DFT results

With AM05, we obtain for orthorhombic NiGe (Pnma) a density of states within about 0.2 eV of the Fermi energy of 0.277 states/eV per atom.
Calculations on B2 ScMg (Pm-3m) (+1% uniaxial strain along [110]) with r2SCAN+rVV10 yield a mean atomic volume of 23.2 Å^3/atom.